DFT results

compound; system; theory; remark; result
Si(001)-(2×1)-H surface with the in-plane lattice strained +1.5% from its unstrained value; "reaction H* + H* → H2(g) (recombinative desorption; both atoms leave one Si atom) with both atoms from the first of two neighbouring top atoms that aren't dimerised (SiH-H and SiH-H), 2.44 nm² cell"; HSE06-D3(BJ)//r2SCAN+rVV10; r2SCAN+rVV10 missed its lab check on barriers; "reaction barrier 1.88 eV; reverse reaction barrier relative to the adsorbed product state 0.03 eV"
methylated a-SiO₂ representing SiOCH, with surface densities of 2.8 nm⁻² for Si-CH₃ and 1.4 nm⁻² for OH; reaction O-H* + B2H6 → O-BH2* + BH3* + H2 (with further changes of bonds), 1.45 nm² cell; r2SCAN+rVV10; "this method missed its lab check on barriers; one patch of a glass that a learned potential made; other bonds change too; the slab may have a lower form"; "activation energy from the adsorbed state 1.10 eV; apparent barrier (transition state vs. separated reactants) 0.70 eV"